First-principles data

- tetragonal WTiO5 (I4mm, No. 107), on the lattice of ZrWO5: DFT-PBEsol mean distance to the nearest neighbour 1.902 Å, mean distance from the Ti site to its 5 nearest neighbours 1.977 Å
- Ta2O5 (Cmmm), +1.5% shear strain between [010] and [100]: DFT (LDA) mean distance to the nearest neighbour 1.924 Å, shortest distance from O to its first shell of neighbours 1.895 Å, longest distance from O to its first shell of neighbours 2.178 Å